Task: estimate the HSE06 hybrid DFT result for Ni on the Ti site in antiferrodistortive TiSrO3 (charge -2, spin 1, about C4h symmetry, nucleus: Ti with 6 O at 1.82 to 2.05 Å, 3.85 Å from the atom with the most spin, mean of 6 alike) (remark: hardly checked against measurements for such a metal; some of the distortion may be the host's own).
Answer: ⁴⁷Ti Fermi contact term a_iso -2.18 MHz and dipolar hyperfine constant T for ⁴⁷Ti (A∥ = a_iso + 2T) -0.32 MHz

Task: estimate the r2SCAN+rVV10 result for a free-standing (110) film of 6 cation layers cut from rutile (P42/mnm) TiO2 (2×1 cell, bare, doped with 2 La for Ti and 1 O vacancy per 38 Å² cell, dopants in the middle layers) (remark: not checked against measurements).
Answer: solution energy (taking up hexagonal La2O3 and giving off rutile TiO2) 0.715 eV per La and magnitude of the doping-induced change in the vacuum-level step 0.53 eV

Q: What does binary-encounter-Bethe (BEB) theory on Hartree-Fock orbitals with an ωB97M-V threshold give for gaseous BBrI (name: bromoiodoboron) (remark: this method missed its lab check)?
A: The peak electron-impact total ionization cross section (TICS) is 10.9 Å².

Q: What does HSE06 hybrid DFT give for Y on the Ge site in α-quartz GeO2 (space group P3_121) (overall spin moment 2 μB when the defect charge is +1, 1 μB when it is 0) (remark: it has rearranged away from the named sites; the same atoms are lower as another defect; the spin is unsure; the carrier changes its orbital on the way; a real capture probably passes through an excited state; one vibration describes it poorly; from an extrapolated curve; such barriers missed their lab check, and real ones can be far lower)?
A: The classical thermal barrier for hole capture from the 1D configuration-coordinate model, starting charge state 0 is 0.05 eV.